First-principles data

Compound, Space group, System, Theory, Remark, Result
Ga2In3SbN6, P3m1, -, PET-OMAD-S (machine-learned potential), without LO-TO splitting, highest phonon wavenumber at q = 0 (without LO–TO splitting) 645 cm⁻¹
Mg2ZrTiO6, Fm-3m, -, DFT-PBEsol, doubtful, average high-frequency dielectric constant 5.670; directionally averaged long-wavelength refractive index 2.381
InGaSbAs, Pmm2, -, PET-MAD-S 1.6 (machine-learned potential), -, Debye temperature from elastic constants 243.6 K
aluminum iodide (AlI3), -, two-dimensional crystal, DFT-PBEsol, -, conduction band minimum below the vacuum level 3.49 eV
LiMg6GaO8, P4/mmm, +2% uniaxial strain along [110], vdW-DF-cx, -, mh* (harmonic average over directions) 1.440 m0
H2NiO2, P3m1, -, SCAN, not the ground state, total magnetic moment per atom 0.40 μB per atom
Ti3GeO8, Cmmm, using the Sn3GeO8 cell parameters, GLLB-SC, -, theoretical band gap 2.96 eV
GaBNP, P3m1, pressurized to 15 GPa, WC, -, lowest optical phonon frequency at Γ (imaginary shown as negative) 144.4 cm⁻¹